Simulation summary

crystal & symmetry & case & method & minimum Rh–O interatomic distance in charge state -3 [Å] & rhodium displacement from the lattice site in the -3 charge state [Å] & minimum Rh–O interatomic distance in charge state -5 [Å] & rhodium displacement from the lattice site in the -5 charge state [Å] \\
\hline
HfZrO4 & P21 & Rh on Zr's site, an ordered alloy & r2SCAN & 2.00 & 0.94 & 2.06 & 1.26 \\